First-principles data

TlSe-type thallium indium disulfide(110) surface by r²SCAN → IP 4.91 eV
CrFe2As6 in P2/m, No. 10 by r2SCAN, quasi-harmonic to first order → α_V/3 at 300 K (r2SCAN) 11.0 10⁻⁶/K, average linear thermal expansion coefficient from 300 to 1000 K calculated with r2SCAN 12.3 10⁻⁶/K, Grüneisen γ (300 K, r²SCAN) 1.42, constant-volume thermal pressure coefficient at 300 K from the r2SCAN functional 3.36 MPa/K